Calculated properties

Task: estimate the r²SCAN result for C segregant at the O-terminated Mo(110)/SiO$_2$(0001) coincidence interface (SiO$_2$ as α-quartz) (solute occupying the most compressed Mo site, one per 1.19 nm², surface cells matched 17:6, rotated by 4.7°, SiO$_2$ strained -0.9% and -4.3%) (remark: not checked against measurements; an idealized interface, with no sites tried inside the SiO2; the partner has distorted; the solute relaxes over 1 Å off that site).
Answer: segregation energy relative to an interstitial site in bulk Mo (negative = favorable segregation) -1.36 eV